Calculated properties

crystal & space group & case & functional & result & experiment \\
\hline
Ga$_{6}$PAs$_{3}$Sb$_{2}$ & #1 & neutral Ga vacancy ($\mathrm{V_{Ga}}$) (next to 1 As, 2 P and 1 Sb), 24-atom host supercell & DFT-PBE & mean outward shift of the defect site's first shell of neighbours -0.164 Å; largest shift of a host atom 0.504 Å & - \\
6H-ZnS & P63mc & - & DFT (LDA) & computed smallest direct gap 1.811 eV & band gap 3.84 eV (6H) \\